Formula	Space group	Case	Theory	Remark	Result
clean C54-TiSi2(001)	-	O atom (in ClMoO2; bonded to Mo, and to Si and Ti of the surface) of reacted MoO2Cl2 (split into ClMoO2 (on Si and Ti) and Cl (on Ti)), coverage 0.64 per nm²	r2SCAN on r2SCAN+rVV10 geometries	the thin slab distorts; the surface is metastable, as it has a lower form; other products may be lower	Bader charge of O (ground state) -1.31 e; Bader charge of O (with the core hole, counting its charge) -0.86 e; adsorbate's gain of Bader electrons with the core hole (which overstates the charge transfer) 0.69
hexagonal C	P6_3/mmc	graphitic structure, in shear on (0001) along [1-100], other stresses relaxed	optB88-vdW	not checked against measurements; so low a stress is rough, and there may be a later peak	engineering shear strain at the peak stress 6.6 %
single gas-phase pair of neutral P and Cd atoms	-	lowest electronic state found, head-on collision, by centre-of-mass energy	scalar-relativistic PBE0	not checked against measurements	distance of closest approach (at 1 eV) 2.023 Å; distance of closest approach (at 3 eV) 1.829 Å; distance of closest approach (at 10 eV) 1.571 Å; distance of closest approach (at 30 eV) 1.304 Å; distance of closest approach (at 100 eV) 1.021 Å; distance of closest approach (at 300 eV) 0.793 Å
[Ti(H2NSO3)(OH)3(H2O)2] species in an aqueous medium	-	distorted octahedral, singlet, ligand bound by 1 amide N; ligand, in any protonation state: sulfamate	ωB97M-V/SMD//B3LYP-D4 with no outer waters	-	intrinsic atomic orbital charge on Ti 1.49 e; intrinsic atomic orbital charge on the H2NSO3 ligand -0.74 e; mean intrinsic atomic orbital charge per hydroxide ligand -0.34 e; mean intrinsic atomic orbital charge per water ligand 0.14 e; intrinsic atomic orbital charge on the most positive H 0.441 e
β-Ga2O3	-	substitutional Hg impurity at the Ga site (Hg_Ga), in its lowest form at each charge	DFT-r2SCAN	the supercell may bias an open shell's anisotropy; not checked against measurements	lowest principal value of the elastic dipole (positive if it expands the crystal) (charge +1, Fermi level at the valence band top) 8.6 eV; middle principal value of the elastic dipole (positive if it expands the crystal) (charge +1, Fermi level at the valence band top) 11.6 eV; highest principal value of the elastic dipole (positive if it expands the crystal) (charge +1, Fermi level at the valence band top) 13.3 eV
diamond cubic Si	Fd-3m	C on Si's site next to interstitial H, charge +1, C3v symmetry, local vibrational mode: the highest of 4, mainly a stretch of C-H	DFT-r2SCAN	-	isotope shift of the harmonic wavenumber (D in place of the defect's H) -705.4 cm-1; harmonic H/D wavenumber ratio (D in place of the defect's H) 1.361; isotope shift of the harmonic wavenumber (¹³C in place of ¹²C at the defect's C) -7.8 cm-1
MoO(OH)* → MoO* + OH* on Mo(111)	-	-	optB88-vdW//rev-vdW-DF2	this method puts whole depositions too far uphill	reaction energy (each species adsorbed separately) 0.36 eV
amorphous Si42C10O64 cell representing H-free SiOC with 9 at.% C	-	reaction Si-O + HF → Si-F + H-O of one molecule with one Si-O bond, at one 1.6 Å bond picked as typical, with the attacked Si bonded to 3 O and 1 C, and the leaving O to 2 Si at an angle of 131° to the bond	PBE0-D3(BJ) on r2SCAN+rVV10 geometries	the glass is a bond-switching model	calculated gap of the cell at Γ (before the molecule comes) 6.71 eV; calculated gap of the cell at Γ (with the molecule beside it, before it reacts) 6.71 eV
gas-phase DEA reaction GaH(OH)2 + e⁻ → Ga(OH)2⁻ + H	-	-	PBE0-D3(BJ)//ωB97X-D3(BJ)	not checked against measurements	thermochemical threshold energy at 0 K 1.28 eV
H2O2 on CH3C/Rh(111) at a precoverage of 6.0 CH3C/nm²	-	1.01 nm² cell	RPBE//rev-vdW-DF2	the same calculation in rev-vdW-DF2 missed its lab check on clean surfaces	adsorption energy (negative if bound) 0.08 eV
amorphous HfO2 with 6.7 OH per nm²	-	reaction O-H* + Hf(NMe2)4 → O-Hf(NMe2)3* + HNMe2 (Hf(NMe2)4 = tetrakis(dimethylamido)hafnium) at a full inhibitor layer of ethanol (bound by EtOH + OH* → C2H5O* + H2O; 5.9 per nm²), less one molecule per cell,, 1.19 nm² cell, gas at 10 Pa	transition-state theory on HSE06-D3(BJ)//r2SCAN+rVV10	not checked against measurements; an unconfirmed saddle; one patch of a glass that a learned potential made; the separated products may be too high; with estimated vibrations	log10 of the net rate per site in s⁻¹, ignoring competing reactions (150 °C) -7.9; log10 of the net rate per site in s⁻¹, ignoring competing reactions (250 °C) -7.4; log10 of the net rate per site in s⁻¹, ignoring competing reactions (350 °C) -7.1
aqueous cleavage of the Ti-N bond of Ti(OOH)(OH)2-NHTi(OH)3 (a cluster model of titanium nitride in peroxide) by HF with H3O⁺	-	3 further explicit waters, etchant at 1 mol/L, its parts already together, a path on which the metal first binds the new group	r2SCAN-D4/SMD//B3LYP-D4	this method missed its lab check; includes the metal's uptake of water; the metal may hold too few waters; forms with a further bridge, which can be much lower, were left out	Gibbs energy of the reactant complex relative to the separated reactants (25 °C) -13.5 kJ/mol; Gibbs energy of the first transition state relative to the separated reactants (Ti-F forms and H transfer, 25 °C) 3.8 kJ/mol; Gibbs energy of the intermediate relative to the separated reactants (with the bond whole and a new group other than water on the metal, 25 °C) -47.8 kJ/mol; Gibbs energy of the product complex relative to the separated reactants (25 °C) -90.8 kJ/mol
shorted metal-ferroelectric-metal structure of Pca2_1 Hf0.5Zr0.5O2(001) with W(110) as top and bottom electrodes	-	8 cation planes thick, ordered alloy, bcc W strained to fit the film, abrupt single-domain model, polarization counted from cubic fluorite, with Al in place of all the outermost cations and 1/2 O removed for each outermost cation at its top interface, polarized away from the top interface	r2SCAN+rVV10	not checked against measurements	out-of-plane zero-field polarization of the structure in the film's middle (counted from cubic fluorite) 50.8 μC/cm²; electric displacement field in the film's middle 49.7 μC/cm²; out-of-plane strain in the film's middle (relative to the bulk at the same in-plane lattice) 0.0 %; mean out-of-plane polar cation-anion offset in the bulk 0.29 Å
gaseous RuCl3(OH)⁺	-	doublet, cation of: trichloro(hydroxo)ruthenium	ωB97X-D3(BJ)	-	zero-point energy 0.499 eV; lowest harmonic wavenumber 109 cm-1; highest harmonic wavenumber 3660 cm-1
orthorhombic (oIII, Pca2_1) Hf0.5Zr0.5O2 with 3.12% of its oxygen sites left vacant without charge compensation	-	(111) film at 0% biaxial strain, one quasi-random Hf16Zr16O62 cell, single domain, axis 1 the long one and 3 along the polarization as counted from fluorite	DFT-r2SCAN	not checked against measurements	elastic constant C11 369 GPa; elastic constant C22 386 GPa; elastic constant C33 360 GPa; elastic constant C23 122 GPa; elastic constant C13 107 GPa; elastic constant C12 145 GPa
In dangling bond with two As and one O back bonds near the interface between HfO2 and In-terminated InAs(001)	-	0.3 Å into the InAs from interface 1, the upper cation-terminated (001) face of InAs against HfO2, total charge +1, reaction: In-H + H in a bond of the channel → bare In + H2	r2SCAN + transition-state theory with a kT/h prefactor	one path at one site in one model; the bonds that change differ from those named; not checked against measurements	log10 of the zero-point-corrected forward rate per second (at 125 °C) 3.9; log10 of the zero-point-corrected forward rate per second (at 400 °C) 7.8; log10 of the zero-point-corrected reverse rate per second (at 125 °C) 2.0; log10 of the zero-point-corrected reverse rate per second (at 400 °C) 6.7
(CH3)3CNH2(ads) on Ru(0001)	-	-	rev-vdW-DF2	-	zero-point energy change on adsorption 0.02 eV; net Bader charge on the adsorbate 0.12 e; work function change on adsorption (one adsorbate per 1.02 nm²) -1.30 eV; highest harmonic wavenumber of the adsorbate 3332 cm-1
clean Si(001)-(2×1) with the top three layers replaced by Ge	-	reaction Si2H6(g) → Si2H5* + H* (dissociative adsorption) at the two atoms of one dimer (bare Ge and bare Ge), 2.36 nm² cell	HSE06-D3(BJ)//r2SCAN+rVV10	r2SCAN+rVV10 missed its lab check on barriers	activation barrier (from the adsorbed state) 0.59 eV; transition-state energy (relative to the separated reactants) -0.15 eV; reverse barrier 1.79 eV; overall barrier (largest rise from any state to a later one) 0.59 eV
In-doped wurtzite Ga0.75Sc0.25N with In on 12.5% of cation sites	-	stress-free, one quasi-random Ga30Sc12In6N48 cell	DFT-r2SCAN	not checked against measurements	static permittivity perpendicular to c (at fixed strain) 10.71; static permittivity along c (at fixed strain) 12.87
a-Al2O3/a-InGaZnO4 interface with a nearby oxygen vacancy	-	6.4 Å into the amorphous InGaZnO4 from interface 1, at a site bonded to 2 In + 2 Zn, Fermi level at the VBM of amorphous InGaZnO4, against O2 molecules	DFT-HSE06	one site in one model; not checked against measurements	formation energy (charge +1) 0.62 eV; formation energy (charge 0) 3.03 eV
hydroxylated α-Al2O3(0001), with 15.3 bridging OH per nm²	-	reaction O-H* + HfI4 → O-HfI3* + HI (first ligand exchange), 1.37 nm² cell	transition-state theory on RPBE//r2SCAN+rVV10	r2SCAN+rVV10 missed its lab check on barriers; a lower path may exist; a more strongly bound state lies off this path	log10 of the rate constant of crossing the barrier in s⁻¹ (from the adsorbed state, 100 °C) 2.0
NO adsorbed on TiN(100) exposing both N and Ti atoms	-	-	rev-vdW-DF2	-	zero-point energy change on adsorption 0.05 eV; net Bader charge on the adsorbate -1.01 e; work function change on adsorption (one adsorbate per 1.07 nm²) 0.78 eV; highest harmonic wavenumber of the adsorbate 1094 cm-1
the reaction CH3Cl* → CH3* + Cl* on Ni(111)	-	-	harmonic transition-state theory on rev-vdW-DF2	this method missed its lab check on barriers	log10 of the forward rate constant in s⁻¹ (200 °C) 8.1; log10 of the forward rate constant in s⁻¹ (300 °C) 9.1; log10 of the forward rate constant in s⁻¹ (400 °C) 9.8; log10 of the backward rate constant in s⁻¹ (300 °C, per site at unit coverages) -3.1; log10 of the reaction probability per collision from the gas (300 °C) -2.0
cubic AlAs	F-43m	four-layer ABAB-stacked (hexagonal) inclusion on (111), both faces together	LDA on r2SCAN geometries	not checked against measurements	fault energy 43.3 mJ/m²